With LDA, we obtain for AuH₆NaRb₂ [I4/mmm] a theoretical bandgap energy of 1.74 eV.
With HSE12, we obtain for CdTe₄Zn₃ [P4̄m2] a theoretical bandgap energy of 2.45 eV.
Calculations on MoRh₆Sn [P4/mmm] ((001) plane strained biaxially by +2%) with TPSS yield a theoretical bandgap energy of 0.00 eV.
Calculations on Fe₁₅Pt [Pm3̄m] (uniaxial strain ε = -0.5% along [001]) with r2SCAN yield a theoretical bandgap energy of 0.00 eV.
Calculations on Ir3Ni3Ge2Si2 [Cm] with HSEsol yield a theoretical bandgap energy of 0.00 eV.
Calculations on BiNb₂Ni [P2₁/m] ((010) plane strained biaxially by +0.5%) with HSE06 yield a theoretical bandgap energy of 0.00 eV.
Calculations on S₆SeSn₄Te [R3m] with TASK yield a theoretical bandgap energy of 1.06 eV.
Calculations on SrCuMnGe2 [I-4m2] (+3% uniaxial strain along [001]) with PBEsol yield a theoretical bandgap energy of 0.00 eV.